With HISS + one-dimensional multiphonon theory with HSE06 coupling, we obtain for the nitrogen-vacancy pair (N_O–V_O) in monoclinic Ga2O3 (O sites with 4 Ga ligands, mean bond length 2.01 Å, and 3 Ga ligands, mean bond length 1.87 Å, net spin moment 1 μB when the charge is +2 and 0 μB when it is +1, metastable geometry at charge +1) (remark: other routes probably dominate; such values missed their lab check badly, and real capture can be far faster) an electron capture cross section by direct multiphonon emission at room temperature for the defect in charge state +2 of 8e-18 cm².